When potassium lithium molybdate (KLiMoO4) in Cc is calculated with r²SCAN, the valence-band separation Ev1 − Ev2 is 0.01 eV. When LiHgNpO5 in C2/c is calculated with HSE06, the computed energy band gap is 2.67 eV. We ran r²SCAN on SnP4O12 in Pbcn and found that its O 2p PDOS per atom integrated over occupied states is 5.0 and its occupied O 2p band center relative to the valence band maximum is -3.23 eV. When BaLaMg2In2 in P-3m1 is calculated with r²SCAN, the Ba 5d projected DOS at the Fermi level (states/eV per Ba atom) is 0.55, the La 5d projected DOS at the Fermi level (states/eV per La atom) is 0.51, the La 4f projected DOS at the Fermi level (states/eV per La atom) is 0.081, the In 5s projected DOS at the Fermi level (states/eV per In atom) is 0.015 and the In 5p projected DOS at the Fermi level (states/eV per In atom) is 0.51. When C3H9N9O2 in P2_1 is calculated with r²SCAN, the r2SCAN band gap before spin-orbit correction is 3.53 eV. We ran r2SCAN+rVV10 shifted to the HSE06 gap on RbSeH·H2O in Cmc21 and found that its lowest photon energy with direct absorption coefficient α_dir ≥ 1 μm⁻¹ is 4.64 eV, its computed offset of the absorption onset above the band gap is 0.54 eV, its lowest photon energy with direct absorption coefficient α_dir ≥ 10 μm⁻¹ is 5.47 eV, its α_direct at λ = 589 nm is 0.00 per μm and its ideal solar conversion efficiency of a 0.5 micron thick PV cell without phonon-assisted absorption is 0.0 %. When Hf2Co2Zn in Immm is calculated with r²SCAN, the DOS at EF with SOC is 0.49 per eV per atom and the cohesive energy with SOC is 4.85 eV atom⁻¹. We ran r²SCAN on CaLaCuSe3 in Cmcm and found that its r2SCAN band gap before spin-orbit correction is 1.45 eV.